First-principles data

When Lu₃Ir₃Ga₈ (space group Immm) is calculated with DFT-r2SCAN, the bulk modulus K is 114 GPa.

We ran DFT-r2SCAN on Ca2Rh2As (space group Fdd2) and found that its bulk modulus K is 77 GPa.

When RbAl₂Ge₂ (space group I4/mmm) is calculated with DFT-r2SCAN, the bulk modulus K is 33 GPa.

When BaBi2O4 (space group C2/m) is calculated with DFT-r2SCAN, the bulk modulus K is 19 GPa.

When ZrNbN (space group P4/nmm) is calculated with DFT-r2SCAN, the bulk modulus K is 208 GPa.

We ran DFT-r2SCAN on BaGe₂P₂ (space group P4₂mc) and found that its bulk modulus K is 54 GPa.

When SnO(SO₄) (space group C2/c) is calculated with DFT-r2SCAN, the bulk modulus K is 67 GPa.

We ran r²SCAN+rVV10 on Cd3ZnTe4 (space group P-43m) and found that its bulk modulus K is 45 GPa.

We ran DFT-r2SCAN on Ni₂Os (space group Immm) and found that its bulk modulus K is 289 GPa.

We ran DFT-r2SCAN on Tm2Co3Si (space group P63/mmc) and found that its bulk modulus K is 117 GPa.

When Ag2Zn7 (space group Cmcm) is calculated with DFT-r2SCAN, the bulk modulus K is 101 GPa.

We ran DFT-r2SCAN on La2Pt6Sn (space group R-3m) (no spin) and found that its bulk modulus K is 159 GPa.